DFT results

Crystal  Space group  Case  Functional  Remark  Result
Pt2NiRu5  I4/mmm  -  DFT (PBEsol)  without LO-TO splitting  highest optical phonon frequency at Γ 221 cm-1
V2Ni2PtPd intermetallic  Pmm2, No. 25  -  r2SCAN+SOC  -  calculated E_g 0.0 eV
Al4NP3  R3m  -  r2SCAN+D3(BJ)-ATM  -  hole effective mass m_h* harmonically averaged over directions 0.408 m_e
LaIr2B2N  I4/mmm  -0.8% uniaxial strain along [001]  SevenNet-0 (machine-learned potential)  -  energy relative to the unstrained structure 0.514 meV/atom; uniaxial stress σ (positive in tension) -1.566 GPa
CrB-type NbB  Cmcm, No. 63  -  DFT (PBEsol)  -  lowest optical phonon frequency at Γ (imaginary shown as negative) 227.3 cm-1
FrCsAg2Te2 (francium cesium silver telluride)  P-3m1, No. 164  -  PET-MAD-S 1.6 (machine-learned potential)  -  G_VRH 11.34 GPa; VRH-averaged elastic modulus E 29.33 GPa; elastic stiffness constant C11 49.88 GPa; elastic stiffness constant C12 26.12 GPa; elastic stiffness constant C13 11.26 GPa; elastic stiffness constant C33 29.45 GPa
NbW intermetallic  Fd-3m, No. 227  uniaxial strain ∥ [001]: -3%  HSE06 hybrid DFT  -  lowest optical phonon frequency at Γ (imaginary shown as negative) 174.4 cm-1
K3Ta2NbO9 (potassium tantalum niobium oxide)  Cmmm, No. 65  -  r2SCAN meta-GGA  -  conduction-band effective mass 0.43 m_e